- HfSe2Br2 (C2/m): rVV10 (remark: without LO-TO splitting) top optical phonon 289 cm⁻¹
- SnLiCsBr6 (P312): r2SCAN+D3(BJ) volume 37.1 Å³ per atom
- Pd2ScMg2 (C2/m), under uniaxial strain of +0.8% in the [001] direction: MS-B86bl volume 17.9 Å³ per atom
- Y2Pt2Cu (Immm): r²SCAN electron-phonon coupling constant λ 0.294, electrons' mean free path at 300 K 8.237 nm
- ScTaO4 (C2/c): r²SCAN (remark: without LO-TO splitting) top optical phonon 822 cm⁻¹
- LiNbO3-type ZnGeO3 (R3c): PBEsol (remark: without LO-TO splitting) top optical phonon 714 cm⁻¹
- Zr3C2S (P6_3/mmc): PBEsol volume 14.3 Å³ per atom
- NiRuMo2 (Pmm2): PBEsol volume 13.6 Å³ per atom
- chalcopyrite AlAgS2 (I-42d): r²SCAN (remark: without LO-TO splitting) top optical phonon 441 cm⁻¹
- B20 CoSi, under uniaxial strain of -1.5% in the [111] direction: r²SCAN volume 10.5 Å³ per atom
- Li2MgGeSe4 (I-4): GAM mean electron mass 0.68 electron masses
- MgZn2S2Se (P3m1): PET-MAD-S 1.6 (machine-learned potential) energy of formation -1.18 eV per atom
- Zn5MgO6 (P3m1): PET-OMat-S (machine-learned potential) volume 12.4 Å³ per atom
- BiMgCaSrSb (Cmc2_1): PET-OMAD-S (machine-learned potential) (remark: without LO-TO splitting) top optical phonon 252 cm⁻¹
- CuCsSe (Cmcm), under uniaxial strain of +2.4% in the [100] direction: PBE0+SOC calculated band gap 3.38 eV
- NiCuIn4 (P4/mmm): r²SCAN (remark: without LO-TO splitting) top optical phonon 192 cm⁻¹